Calculated properties

HSE06 gives Fe in an interstitial position in zinc-blende GaP (space group F-43m) a nearest-neighbour distance dNN of Fe (neighbour: P), charge +2 of 2.38 Å, a nearest-neighbour distance dNN of Fe (neighbour: P), charge +1 of 2.35 Å and a nearest-neighbour distance dNN of Fe (neighbour: Ga), charge 0 of 2.43 Å.
HSE06 gives Fe at the Al position in zinc-blende AlP (space group F-43m) a nearest-neighbour distance dNN of Fe (neighbour: P), charge 0 of 2.37 Å, a Fe off-site displacement, q = 0 of 0.02 Å, a nearest-neighbour distance dNN of Fe (neighbour: P), charge -1 of 2.38 Å and a Fe off-site displacement, q = -1 of 0.02 Å.